Computed values

[BEEF-vdW] ZrPtSn in F4̄3m, #216, uniaxially strained by +3% along [001], zero transverse strain (remark: without LO-TO splitting): top zone-centre optical mode = 173 cm-1
[DFT-LDA] Zn2C in P63/mmc (remark: without LO-TO splitting): top zone-centre optical mode = 470 cm-1